[DFT-HSE06] Zn3Mg2Se4Te (Imm2, #44), at 6 GPa: computed minimum direct band gap = 2.650 eV